We ran r²SCAN on Gd1 H4 N1 O12 P4 in C2/c and found that its nitrogen 2p occupation number per atom is 4.2, its occupied N 2p band centre relative to the VBM is -6.76 eV, its hydrogen 1s occupation number per atom is 0.4, its occupied H 1s band centre relative to the VBM is -6.90 eV, its gadolinium 5d occupation number per atom is 1.1 and its occupied Gd 5d band centre relative to the VBM is -3.56 eV.
When Ni10Sn5P3 in P-1 is calculated with r²SCAN, the phosphorus 3p occupation number per atom is 3.8 and the E$_F$-referenced center of mass of the occupied P 3p partial DOS is -5.33 eV.
When Ag1 Cu2 Mg2 Sc2 Zn1 in P-4m2 is calculated with r²SCAN, the scandium 3d occupation number per atom is 2.2, the E$_F$-referenced center of mass of the occupied Sc 3d partial DOS is -1.63 eV, the copper 3d occupation number per atom is 9.8, the E$_F$-referenced center of mass of the occupied Cu 3d partial DOS is -3.05 eV, the silver 4d occupation number per atom is 9.8 and the E$_F$-referenced center of mass of the occupied Ag 4d partial DOS is -5.52 eV.
We ran r²SCAN on SrNiAl4Si2 in P4/mmm and found that its nickel 3d occupation number per atom is 8.9, its E$_F$-referenced center of mass of the occupied Ni 3d partial DOS is -2.87 eV, its aluminum 3p occupation number per atom is 2.2, its E$_F$-referenced center of mass of the occupied Al 3p partial DOS is -4.25 eV, its silicon 3p occupation number per atom is 3.3 and its E$_F$-referenced center of mass of the occupied Si 3p partial DOS is -3.85 eV.
We ran r2SCAN+rVV10 on As1 Se6 Y3 in Cmc2$_1$ and found that its yttrium 4d occupation number per atom is 1.8, its arsenic 4s occupation number per atom is 1.9, its occupied As 4s band centre relative to the VBM is -10.24 eV, its arsenic 4p occupation number per atom is 2.7, its selenium 4p occupation number per atom is 4.6 and its occupied Se 4p band centre relative to the VBM is -2.19 eV.
When Ca3Y9Al18CrSiO48 in P1 is calculated with r2SCAN+U, the silicon 3p occupation number per atom is 0.9, the occupied Si 3p band centre relative to the VBM is -4.19 eV, the oxygen 2p occupation number per atom is 5.1 and the occupied O 2p band centre relative to the VBM is -2.03 eV.
When Bi6 In12 Sr1 in R-3 is calculated with r2SCAN+rVV10, the indium 5s occupation number per atom is 1.3, the E$_F$-referenced center of mass of the occupied In 5s partial DOS is -4.79 eV, the indium 5p occupation number per atom is 1.7, the bismuth 6s occupation number per atom is 1.8, the E$_F$-referenced center of mass of the occupied Bi 6s partial DOS is -10.63 eV and the bismuth 6p occupation number per atom is 3.2.
We ran r²SCAN on Al1 Nb2 V3 in P6$_3$/mmc and found that its niobium 4d occupation number per atom is 4.3, its E$_F$-referenced center of mass of the occupied Nb 4d partial DOS is -1.61 eV, its vanadium 3d occupation number per atom is 4.0, its E$_F$-referenced center of mass of the occupied V 3d partial DOS is -1.37 eV, its aluminum 3p occupation number per atom is 2.4 and its E$_F$-referenced center of mass of the occupied Al 3p partial DOS is -2.61 eV.
When Ag1 Co1 F6 in P-1 is calculated with r2SCAN+U+rVV10, the silver 4d occupation number per atom is 8.9, the occupied Ag 4d band centre relative to the VBM is -3.42 eV, the cobalt 3d occupation number per atom is 6.6, the occupied Co 3d band centre relative to the VBM is -4.65 eV, the fluorine 2p occupation number per atom is 5.6 and the occupied F 2p band centre relative to the VBM is -2.90 eV.
We ran r²SCAN on Ag1 In2 La8 in Immm and found that its indium 5s occupation number per atom is 1.1, its E$_F$-referenced center of mass of the occupied In 5s partial DOS is -5.39 eV, its indium 5p occupation number per atom is 2.0 and its E$_F$-referenced center of mass of the occupied In 5p partial DOS is -1.46 eV.
We ran r²SCAN on In5 Sn6 in C2/m and found that its tin 5p occupation number per atom is 2.4 and its E$_F$-referenced center of mass of the occupied Sn 5p partial DOS is -2.94 eV.
When SmCH in C2/m is calculated with r²SCAN, the samarium 5d occupation number per atom is 2.0, the E$_F$-referenced center of mass of the occupied Sm 5d partial DOS is -3.46 eV, the carbon 2p occupation number per atom is 3.0, the E$_F$-referenced center of mass of the occupied C 2p partial DOS is -4.83 eV, the hydrogen 1s occupation number per atom is 1.2 and the E$_F$-referenced center of mass of the occupied H 1s partial DOS is -4.39 eV.
When Ti2Nb4Si3C3 in C2/c is calculated with r²SCAN, the titanium 3d occupation number per atom is 2.9, the E$_F$-referenced center of mass of the occupied Ti 3d partial DOS is -2.83 eV, the niobium 4d occupation number per atom is 4.2, the E$_F$-referenced center of mass of the occupied Nb 4d partial DOS is -3.43 eV, the silicon 3p occupation number per atom is 2.8 and the E$_F$-referenced center of mass of the occupied Si 3p partial DOS is -3.43 eV.
We ran r²SCAN on Sr3Cu4Si2 in C2/m and found that its copper 3d occupation number per atom is 9.8, its E$_F$-referenced center of mass of the occupied Cu 3d partial DOS is -3.46 eV, its silicon 3p occupation number per atom is 3.9 and its E$_F$-referenced center of mass of the occupied Si 3p partial DOS is -2.90 eV.
We ran r²SCAN on Ga6 La1 Ru1 in P4/mmm and found that its lanthanum 5d occupation number per atom is 2.1, its E$_F$-referenced center of mass of the occupied La 5d partial DOS is -2.51 eV, its lanthanum 4f occupation number per atom is 0.2, its E$_F$-referenced center of mass of the occupied La 4f partial DOS is -1.30 eV, its ruthenium 4d occupation number per atom is 7.6 and its E$_F$-referenced center of mass of the occupied Ru 4d partial DOS is -2.00 eV.
When Bi1 Mn2 Y5 in I4/mcm is calculated with r²SCAN, the bismuth 6p occupation number per atom is 3.8 and the E$_F$-referenced center of mass of the occupied Bi 6p partial DOS is -2.85 eV.
We ran r²SCAN on Ag2 La1 Mg5 in Immm and found that its lanthanum 5d occupation number per atom is 2.6, its E$_F$-referenced center of mass of the occupied La 5d partial DOS is -1.32 eV, its lanthanum 4f occupation number per atom is 0.1, its E$_F$-referenced center of mass of the occupied La 4f partial DOS is -1.08 eV, its silver 4d occupation number per atom is 9.8 and its E$_F$-referenced center of mass of the occupied Ag 4d partial DOS is -5.38 eV.
When Pt1 Sb3 Zr5 in P6$_3$/mcm is calculated with r²SCAN, the zirconium 4d occupation number per atom is 3.2, the E$_F$-referenced center of mass of the occupied Zr 4d partial DOS is -2.15 eV, the platinum 5d occupation number per atom is 8.9, the E$_F$-referenced center of mass of the occupied Pt 5d partial DOS is -3.90 eV, the antimony 5s occupation number per atom is 1.5 and the E$_F$-referenced center of mass of the occupied Sb 5s partial DOS is -10.25 eV.
When Cs2 O7 Sr1 V2 in C2/c is calculated with r²SCAN, the cesium 5p occupation number per atom is 5.9, the occupied Cs 5p band centre relative to the VBM is -6.21 eV, the vanadium 3d occupation number per atom is 3.0, the occupied V 3d band centre relative to the VBM is -2.57 eV, the oxygen 2p occupation number per atom is 4.9 and the occupied O 2p band centre relative to the VBM is -1.51 eV.
When La2In3Al in Fmmm is calculated with r²SCAN, the indium 5p occupation number per atom is 2.1, the E$_F$-referenced center of mass of the occupied In 5p partial DOS is -2.36 eV, the aluminum 3p occupation number per atom is 2.1 and the E$_F$-referenced center of mass of the occupied Al 3p partial DOS is -2.39 eV.
When Hf3 Mn2 Rh1 in P4/mmm is calculated with r²SCAN, the hafnium 5d occupation number per atom is 3.1, the E$_F$-referenced center of mass of the occupied Hf 5d partial DOS is -2.26 eV, the manganese 3d occupation number per atom is 6.0, the E$_F$-referenced center of mass of the occupied Mn 3d partial DOS is -1.25 eV, the rhodium 4d occupation number per atom is 8.3 and the E$_F$-referenced center of mass of the occupied Rh 4d partial DOS is -3.24 eV.
When Bi1 Gd6 O12 in R-3 is calculated with r²SCAN, the bismuth 6p occupation number per atom is 1.1, the E$_F$-referenced center of mass of the occupied Bi 6p partial DOS is -4.10 eV, the oxygen 2p occupation number per atom is 4.9 and the E$_F$-referenced center of mass of the occupied O 2p partial DOS is -1.93 eV.
We ran r2SCAN+rVV10 on C$_8$H$_8$HgN$_4$S$_2$ in Fdd2 and found that its hydrogen 1s occupation number per atom is 0.7, its occupied H 1s band centre relative to the VBM is -5.14 eV, its sulfur 3p occupation number per atom is 4.3 and its occupied S 3p band centre relative to the VBM is -2.77 eV.
We ran r2SCAN+rVV10 on Ce1 Cs2 Pd3 S6 in Fmmm and found that its cesium 5p occupation number per atom is 6.0, its occupied Cs 5p band centre relative to the VBM is -7.75 eV, its cerium 5d occupation number per atom is 2.2, its cerium 4f occupation number per atom is 1.0, its occupied Ce 4f band centre relative to the VBM is -0.82 eV and its palladium 4d occupation number per atom is 8.8.
We ran r²SCAN on Ag3 Mg1 Pd6 in P2$_1$/m and found that its palladium 4d occupation number per atom is 9.5, its E$_F$-referenced center of mass of the occupied Pd 4d partial DOS is -2.24 eV, its silver 4d occupation number per atom is 9.8 and its E$_F$-referenced center of mass of the occupied Ag 4d partial DOS is -4.33 eV.
We ran r²SCAN on F2 K9 O32 Si12 Y3 in P-1 and found that its oxygen 2p occupation number per atom is 5.2, its occupied O 2p band centre relative to the VBM is -2.33 eV, its fluorine 2p occupation number per atom is 5.9 and its occupied F 2p band centre relative to the VBM is -0.73 eV.
When Co1 Pd2 in I4/mmm is calculated with r²SCAN, the cobalt 3d occupation number per atom is 7.6, the E$_F$-referenced center of mass of the occupied Co 3d partial DOS is -2.80 eV, the palladium 4d occupation number per atom is 9.3 and the E$_F$-referenced center of mass of the occupied Pd 4d partial DOS is -2.97 eV.
When Mg6GaGe2 in Immm is calculated with r²SCAN, the germanium 4p occupation number per atom is 4.5 and the E$_F$-referenced center of mass of the occupied Ge 4p partial DOS is -2.22 eV.
We ran r2SCAN+U on Mn6 O12 Ta1 in R-3 and found that its manganese 3d occupation number per atom is 4.9, its E$_F$-referenced center of mass of the occupied Mn 3d partial DOS is -4.03 eV, its tantalum 5d occupation number per atom is 2.3, its E$_F$-referenced center of mass of the occupied Ta 5d partial DOS is -4.90 eV, its oxygen 2p occupation number per atom is 5.0 and its E$_F$-referenced center of mass of the occupied O 2p partial DOS is -3.79 eV.
We ran r2SCAN+rVV10 on Cs3 P7 in P4$_1$ and found that its cesium 5p occupation number per atom is 6.0, its occupied Cs 5p band centre relative to the VBM is -8.45 eV, its phosphorus 3p occupation number per atom is 3.6 and its occupied P 3p band centre relative to the VBM is -2.66 eV.
We ran r²SCAN on RbK(BF4)2 in R-3m and found that its fluorine 2p occupation number per atom is 5.6 and its occupied F 2p band centre relative to the VBM is -1.71 eV.
When Al1 Ga3 Ir2 Sc2 in Cm is calculated with r²SCAN, the gallium 4p occupation number per atom is 2.3, the E$_F$-referenced center of mass of the occupied Ga 4p partial DOS is -3.40 eV, the aluminum 3p occupation number per atom is 2.2 and the E$_F$-referenced center of mass of the occupied Al 3p partial DOS is -3.48 eV.